PBE0-D3(BJ)//ωB97X-D3(BJ) run on gaseous Co(tBu-dad)⁻, quintet, anion of: (1,4-di-tert-butyl-1,4-diazabutadiene)cobalt (remark: the triplet is spin-contaminated, so the true gap may differ much; a ground state's spin is unsure) finished: electronic energy of the triplet relative to the quintet = 0.25 eV
ωB97M-V/SMD//B3LYP-D4 with 12 explicit outer waters run on aqueous protolytic equilibrium [Ru(NO3)(H2O)5]²⁺ ⇄ [Ru(NO3)(OH)(H2O)4]⁺ + H⁺, ligand, in any protonation state: nitrate (remark: this method missed its lab check; the method's mean absolute error on like measurements is 1.6 log units) finished: pKa at 25 °C = 2.5, standard Gibbs energy of reaction at 25 °C = 14.5 kJ/mol